crystal; case; functional; remark; harmonic normal-mode frequency [cm-1]
α-cristobalite SiO2(101) with 4.9 single silanols per nm²; "band of the torsion of OH bonded to Si (mixed with the Mo-C stretch of C bonded to Mo and O; one mode per cell) at the reacting site after the step Mo(CO)6 → Mo(CO)5* + CO, 1.6 nm² cell"; r²SCAN+rVV10; "such values missed their lab check in r2SCAN+rVV10; the product may have lower forms; less sure, as it couples to atoms that were held"; 452